Q: What does LDA on PBEsol geometries give for randomly distributed substitutional Pd on Mo sites in Mo (space group Im-3m, cubic) (concentration of 3.0 per 100 host sites)?
A: The electronic density of states at the Fermi energy, N(EF) is 0.63 states/(eV atom).

Task: estimate the RPBE on rescaled r2SCAN geometries result for a free-standing (100) slab, 0.73 nm thick, of OsSi (space group Pm-3m, cubic) (5 atomic layers, symmetric Si termination) (remark: a lower magnetic state may have been missed; functionals differ widely on its moments).
Answer: electronic density of states at the Fermi energy, N(EF) 0.763 states/(eV atom)

Task: estimate the r2SCAN on PBEsol geometries result for a random distribution of interstitial oxygen in AlNi3 (space group Pm-3m, cubic) (c = 12.0/100 per lattice site, FM starting guess) (remark: any ferromagnetism of this host is weak, and may not be real; this functional tends to overestimate metals' moments).
Answer: electronic density of states at the Fermi energy, N(EF) 0.70 states/(eV atom)

Task: estimate the PBEsol on rescaled r2SCAN geometries result for a free-standing (111) slab, 1.09 nm thick, of AlNb3 (space group Pm-3n, cubic) (15 atomic layers, symmetric Al termination).
Answer: electronic density of states at the Fermi energy, N(EF) 0.906 states/(eV atom)

Q: What does DFT-PBEsol give for a random distribution of interstitial fluorine in Ta (space group Im-3m, cubic) (concentration of 6.0 per 100 host sites)?
A: The electronic density of states at the Fermi energy, N(EF) is 1.0 states/(eV atom).

Task: estimate the LDA on PBEsol geometries result for randomly distributed substitutional Pd on Co sites in CoSi2 (space group Fm-3m, cubic) (c = 12.1/100 per lattice site, or 36% relative to Co sites only).
Answer: electronic density of states at the Fermi energy, N(EF) 0.27 states/(eV atom)

Q: What does DFT-PBEsol give for randomly distributed substitutional W on Al sites in AlNi (space group Pm-3m, cubic) (c = 2.8/100 per lattice site, or 6% relative to Al sites only)?
A: The electronic density of states at the Fermi energy, N(EF) is 0.43 states/(eV atom).

Q: What does LDA on PBEsol geometries give for randomly distributed substitutional Mo on Cu sites in Cu (space group Fm-3m, cubic) (c = 12.0/100 per lattice site, FM starting guess) (remark: relaxed without spin)?
A: The electronic density of states at the Fermi energy, N(EF) is 0.50 states/(eV atom).

Q: What does DFT-r2SCAN give for a free-standing 0.47 nm diameter [100] nanowire of Os2Al3 (space group I4/mmm) (4 atoms per repeat, as Al2Os2) (remark: the relaxation wasn't fully converged; magnetic here, unlike the bulk, perhaps spuriously)?
A: The electronic density of states at the Fermi energy, N(EF) is 0.523 states/(eV atom).

Q: What does LDA on PBEsol geometries give for atomic site-swapping disorder in VSi2 (space group P6_222, hexagonal) (LRO parameter η = 0.76 (η = 1 perfectly ordered, η = 0 random), spins initialized parallel)?
A: The electronic density of states at the Fermi energy, N(EF) is 0.51 states/(eV atom) and the energy per atom relative to the perfect crystal is 0.215 eV/atom.

Q: What does DFT-r2SCAN give for a free-standing (010) slab, 3 nm thick, of NiSi (space group Pnma, orthorhombic) (18-atomic-layer slab, ordered H adsorption on the top side at a coverage of 3.5 × 10¹⁴ atoms/cm²)?
A: The Fermi-level DOS normalized per conductor atom is 0.266 states/(eV atom).

Task: estimate the PBEsol on rescaled r2SCAN geometries result for a free-standing (111) slab, 0.43 nm thick, of AlOs (space group Pm-3m, cubic) (5 atomic layers, symmetric Al termination) (remark: functionals differ widely on its moments).
Answer: electronic density of states at the Fermi energy, N(EF) 0.846 states/(eV atom)